DFT results

1. hydroxylated α-cristobalite SiO₂(101) (single silanols, 4.9 OH/nm²), C atom (in C7H11Ru; bonded to 3 H and C; one of 2 alike) of the adsorbed product of the step O-H* + Ru(EtCp)(dmpd) → O-Ru(dmpd)* + EtCpH (dmpd = 2,4-dimethylpentadienyl), coverage 0.61 per nm²: r2SCAN+rVV10 (remark: the product may have lower forms) d(C–H) 1.09 angstrom, bonded C–C distance 1.50 angstrom, vertical offset Δz from the highest non-H atom of the pre-adsorption surface 2.5 angstrom
2. bare CoSi₂(111) slab whose topmost trilayer is Si–Co–Si, C atom (bonded to 2 H and 2 C) of intact adsorbed CpH, coverage 0.91 per nm²: r2SCAN+rVV10 d(C–H) 1.09 angstrom, bonded C–C distance 1.55 angstrom, vertical offset Δz from the highest non-H atom of the pre-adsorption surface 2.3 angstrom
3. bare AlN(10-10), C atom (bonded to H, 2 C and Ru; one of 5 alike) of intact adsorbed RuCp2, coverage 1.08 per nm²: r2SCAN+rVV10 (remark: partly dissociated, with a bond stretched by over 18%) d(C–H) 1.08 angstrom, bonded C–C distance 1.43 angstrom, d(C–Ru) 2.14 angstrom, vertical offset Δz from the highest non-H atom of the pre-adsorption surface 3.8 angstrom
4. bare, unpassivated (1̄11) surface of the monoclinic polymorph of HfO₂, C atom (bonded to 3 H and C; one of 2 alike) of intact adsorbed acetylacetone (enol), coverage 0.76 per nm²: r2SCAN+rVV10 (remark: at best metastable, as a reacted form is lower) d(C–H) 1.09 angstrom, bonded C–C distance 1.50 angstrom, vertical offset Δz from the highest non-H atom of the pre-adsorption surface 1.8 angstrom
5. clean GaAs(110), C atom (in C3H9Si; bonded to 3 H and Si; one of 3 alike) of the adsorbed product of the step SiMe3(NMe2) → SiMe3* + NMe2*, coverage 0.74 per nm²: r2SCAN+rVV10 (remark: the product may have lower forms) d(C–H) 1.09 angstrom, d(C–Si) 1.87 angstrom, vertical offset Δz from the highest non-H atom of the pre-adsorption surface 2.3 angstrom
6. H/Si₀.₅Ge₀.₅(100)-(2×1) with two H per dimer, one on each atom, C atom (in C5H9O2; bonded to 3 H and C; one of 2 alike) of reacted acetylacetone (enol) (turned into C5H9O2 (with H from the slab, on Si)), coverage 0.82 per nm²: r2SCAN+rVV10 (remark: one random arrangement of the alloy; other products may be lower) d(C–H) 1.09 angstrom, bonded C–C distance 1.52 angstrom, vertical offset Δz from the highest non-H atom of the pre-adsorption surface 2.7 angstrom
7. amorphous Si₃N₄ with NH₂ and NH surface densities of 4.3 and 4.3 nm⁻², respectively, C atom (in C2H4O; bonded to 3 H and C) of reacted MeCHO (inserted into a surface Si-N bond), coverage 0.86 per nm²: r2SCAN+rVV10 (remark: one small patch, and a learned potential made the glass; the surface is metastable, as it has a lower form; other products may be lower) d(C–H) 1.09 angstrom, bonded C–C distance 1.51 angstrom, vertical offset Δz from the highest non-H atom of the pre-adsorption surface 1.6 angstrom
8. clean TiN(100), C atom (bonded to H, N and 2 C; one of 2 alike) of intact adsorbed SiH3(NiPr2), coverage 0.86 per nm²: r2SCAN+rVV10 d(C–H) 1.09 angstrom, d(C–N) 1.49 angstrom, bonded C–C distance 1.53 angstrom, vertical offset Δz from the highest non-H atom of the pre-adsorption surface 3.1 angstrom
9. bare Ru(0001) slab, C atom (bonded to 3 H and S) of intact adsorbed MeSH, coverage 0.99 per nm²: r2SCAN+rVV10 (remark: at best metastable, as a reacted form is lower) d(C–H) 1.09 angstrom, d(C–S) 1.82 angstrom, vertical offset Δz from the highest non-H atom of the pre-adsorption surface 3.2 angstrom
10. O-covered Ir(111) (0.25 ML, fcc sites, 2×2), C atom (in C5H4N; bonded to H and 2 C; one of 3 alike) of reacted pyridine (split into C5H4N (on Ir and O) and H (on Ir)), coverage 0.98 per nm²: r2SCAN+rVV10 (remark: other products may be lower) d(C–H) 1.08 angstrom, d_min(C–C) 1.37 angstrom, longest C-C bond distance 1.41 angstrom, vertical offset Δz from the highest non-H atom of the pre-adsorption surface 2.9 angstrom
11. 4H-SiC in #186, H–C defect pair (Hᵢ–Cᵢ), 4H polytype, charge 0, Cs symmetry: PBEsol at r2SCAN's lattice C-H bond distance at the defect site 1.115 angstrom
12. baddeleyite (ZrO₂), H–C defect pair (Hᵢ–C_O), charge +3, at a 3-fold site of O, C1 symmetry: HSE06 at r2SCAN's lattice C-H bond distance at the defect site 1.089 angstrom
13. bare Mo(110) slab, C atom (bonded to H and 2 C, and to Mo of the surface; C-C 1.43 to 1.45 Å, C-surface Mo 2.58 Å) of intact adsorbed aniline, coverage 0.89 per nm²: r2SCAN+rVV10 d(C–H) 1.09 angstrom, vertical offset Δz from the highest non-H atom of the pre-adsorption surface 2.3 angstrom
14. bare Rh(111) slab, C atom (in C6H14NSi; bonded to 3 H and C; one of 4 alike) of reacted SiH3(NiPr2) (split into C6H14NSi (on Rh) and 3 × H (on Rh)), coverage 1.01 per nm²: r2SCAN+rVV10 (remark: other products may be lower) d(C–H) 1.09 angstrom, bonded C–C distance 1.53 angstrom, vertical offset Δz from the highest non-H atom of the pre-adsorption surface 4.2 angstrom
15. a-InGaZnO₄ functionalized with OH at 6.9 groups/nm², C atom (in C8H25N4Sn; bonded to 3 H and N; one of 8 alike) of reacted Sn(NMe2)4 (turned into C8H25N4Sn (with H from the slab, on Ga and O)), coverage 0.86 per nm²: r2SCAN+rVV10 (remark: one small patch, and a learned potential made the glass; the surface is metastable, as it has a lower form; other products may be lower) d(C–H) 1.09 angstrom, d(C–N) 1.48 angstrom, vertical offset Δz from the highest non-H atom of the pre-adsorption surface 1.7 angstrom
16. pristine α-Al₂O₃(0001), C atom (bonded to H, 2 C and Pt, and to Al of the surface) of intact adsorbed Pt(MeCp)Me3, coverage 0.73 per nm²: r2SCAN+rVV10 d(C–H) 1.09 angstrom, d_min(C–C) 1.45 angstrom, longest C-C bond distance 1.46 angstrom, d(C–Pt) 2.39 angstrom, C(adsorbate)-Al(surface) bond distance 2.20 angstrom, vertical offset Δz from the highest non-H atom of the pre-adsorption surface 2.5 angstrom
17. bare NiAl(110), C atom (bonded to 3 H and N; C-N 1.44 Å) of intact adsorbed Al(NMe2)3, coverage 1.08 per nm²: r2SCAN+rVV10 d(C–H) 1.10 angstrom, vertical offset Δz from the highest non-H atom of the pre-adsorption surface 3.3 angstrom
18. Si(100)-(2×1) slab with one OH at the same end of every dimer in a row and one H at the opposite end, C atom (in CHF2; bonded to H and 2 F, and to O of the surface) of reacted CF2 (turned into CHF2 (with H from the slab, on O)), coverage 0.85 per nm²: r2SCAN+rVV10 (remark: other products may be lower) d(C–H) 1.09 angstrom, shortest C-F bond distance 1.35 angstrom, longest C–F bond 1.37 angstrom, C(adsorbate)-O(surface) bond distance 1.36 angstrom, vertical offset Δz from the highest non-H atom of the pre-adsorption surface 0.9 angstrom
19. bare C54-TiSi2(001), C atom (bonded to 3 H and C; one of 4 alike) of intact adsorbed SiH2(NEt2)2, coverage 0.64 per nm²: r2SCAN+rVV10 (remark: the thin slab distorts; the surface is metastable, as it has a lower form; partly dissociated, with a bond stretched by over 18%) d(C–H) 1.09 angstrom, bonded C–C distance 1.52 angstrom, vertical offset Δz from the highest non-H atom of the pre-adsorption surface 3.4 angstrom
20. gaseous N,N-dimethylpropylamine (NMe2Pr), C atom (bonded to 3 H and C), isolated molecule: r2SCAN+rVV10 d(C–H) 1.09 angstrom, bonded C–C distance 1.52 angstrom
21. gaseous methanethiol (MeSH), C atom (bonded to 3 H and S), isolated molecule: r2SCAN+rVV10 d(C–H) 1.09 angstrom, d(C–S) 1.81 angstrom
22. bare Cu(111) slab, C atom (in C4H13AlN; bonded to 3 H and N; one of 2 alike) of reacted AlH3(NEtMe2) (split into C4H13AlN (on Cu) and H (on Cu)), coverage 1.14 per nm²: r2SCAN+rVV10 (remark: other products may be lower) d(C–H) 1.09 angstrom, d(C–N) 1.49 angstrom, vertical offset Δz from the highest non-H atom of the pre-adsorption surface 3.6 angstrom
23. clean NiSi(010) surface (indexed in Pnma with b as the shortest axis), C atom (bonded to H and 2 C, and to Ni of the surface; one of 2 alike) of intact adsorbed MgCp2, coverage 0.89 per nm²: r2SCAN+rVV10 (remark: the thin slab distorts; the surface is metastable, as it has a lower form; partly dissociated, with a bond stretched by over 18%; at best metastable, as a reacted form is lower) d(C–H) 1.08 angstrom, d_min(C–C) 1.39 angstrom, longest C-C bond distance 1.44 angstrom, C(adsorbate)-Ni(surface) bond distance 2.34 angstrom, vertical offset Δz from the highest non-H atom of the pre-adsorption surface 2.6 angstrom
24. gaseous pyridine, C atom (bonded to H and 2 C; the lower in binding energy of 2 such; one of 2 alike), isolated molecule: r2SCAN+rVV10 d(C–H) 1.08 angstrom, bonded C–C distance 1.39 angstrom
25. gaseous ethanethiol (EtSH), C atom (bonded to 3 H and C), isolated molecule: r2SCAN+rVV10 d(C–H) 1.09 angstrom, bonded C–C distance 1.52 angstrom
26. OH-terminated anatase TiO₂(001) (4.7 terminal OH nm⁻²), C atom (in C3H9Si; bonded to 3 H and Si; one of 3 alike) of the adsorbed product of the step O-H* + SiMe3(NMe2) → O-SiMe3* + HNMe2, coverage 0.78 per nm²: r2SCAN+rVV10 (remark: the real surface's full reconstruction is left out; the product may have lower forms) d(C–H) 1.09 angstrom, d(C–Si) 1.86 angstrom, vertical offset Δz from the highest non-H atom of the pre-adsorption surface 1.9 angstrom
27. gaseous tetraisopropoxozirconium (Zr(OiPr)4), C atom (bonded to H, O and 2 C; one of 4 alike), isolated molecule: r2SCAN+rVV10 d(C–H) 1.10 angstrom, d(C–O) 1.40 angstrom, bonded C–C distance 1.52 angstrom